First-principles data

a free-standing (110) film of 8 cation layers cut from monoclinic (P21/c) ZrO2, in-plane lattice relaxed, with areas as cut, bare by one-shot HSE06 on r2SCAN+rVV10 orbitals and geometries (remark: not checked against measurements) => surface formation energy (mean of both faces) 1.33 J m⁻², ΔE vs. bulk monoclinic (P21/c) 400.9 meV per cation
10-cation-layer rutile (P42/mnm) TiO₂(001) slab in vacuum, (2×2) surface cell of 84 Å², 8 H₂O adsorbed per side by r2SCAN on r2SCAN+rVV10 geometries (remark: the same calculation in r2SCAN+rVV10 missed its lab check) => surface formation energy (mean of both faces, relative to the crystal and free H2O at 0 K) -0.30 J m⁻², total-energy change on adsorption per H₂O added to the pristine slab (negative if stabilizing) -1.137 eV
freestanding Hf₀.₅Zr₀.₅O₂ membrane with (010) faces and 6 cation layers, derived from the polar oIII polymorph (Pca2_1), c is the polar axis, cation planes alternate between Hf and Zr, in-plane strain -1.5% (biaxial), nothing adsorbed by LDA on r2SCAN+rVV10 geometries (remark: not checked against measurements) => surface formation energy (mean of both faces, relative to the equally strained crystal) 2.11 J m⁻², E − E_bulk(monoclinic P21/c, unstrained) 605.3 meV per cation, energy of the equally strained parent crystal relative to the unstrained bulk monoclinic (P21/c) phase 39.6 meV per cation, size of the vacuum-level shift from one face to the other 0.00 eV
t-HfO₂ (001) slab in vacuum (P42/nmc, 6 cation layers), indexed with a = 3.6 Å, b = 3.6 Å, c = 5.2 Å, clean slab biaxially strained by +1.5% by r2SCAN+rVV10 (remark: not checked against measurements; it may have no barrier to the lower form; only metastable) => surface formation energy (mean of both faces, relative to the equally strained crystal) 1.70 J m⁻², E − E_bulk(monoclinic P21/c, unstrained) 619.5 meV per cation, excess energy over the most stable geometry identified for the same slab 68 meV per cation, size of the vacuum-level shift from one face to the other 0.00 eV
NbSi₂ in #181, (101̄1) surface plane, outer planes as cut: Si/Si/Si/Si at depths of 0.0/0.6/0.7/1.3 Å by RPBE//rev-vdW-DF2 (remark: not checked against measurements) => surface formation energy (at mid-range chemical potentials) 1.90 J m⁻²